DFT results

With MACE-MPA-0 (machine-learned potential), we obtain for NiSi (Pmmn) (remark: doubtful: it relaxed to a cell whose proportions differ from the given one's by over 8%) a formation energy of -0.5 eV atom⁻¹. Experimentally, NiSi (Pnma) has a formation enthalpy of -89.6 kJ/mol (298 K).
With AM05, we obtain for N replacing C (site 2 of 2) in Ti₄GaC₃ MAX phase (x_N = 16.7%) an electronic density of states near the Fermi level (within about 0.4 eV) of 0.322 states/eV per atom.
With DD-RSH-CAM, we obtain for Hg replacing Ga (site 2 of 2) in CdGa₄O₇ (C2/c) (1 of 8 replaced) (remark: doubtful) a theoretical widest band gap in the vicinity of the Fermi level of 3.702 eV.
With PBEsol, we obtain for Sc replacing W in hexagonal WO₃ (P6/mmm) (1 of 6 replaced) (remark: doubtful: the moment doesn't fit the electron count, so bands are partly filled on this k-mesh) a net spin magnetisation per cell of 2.183 μB and a largest atomic spin magnetic moment of 0.208 μB.